At the r²SCAN level, tetragonal Zr$_2$RuPtSb$_2$ (I$\bar{4}$2d) shows a m$_e$* of 1.20 m_0.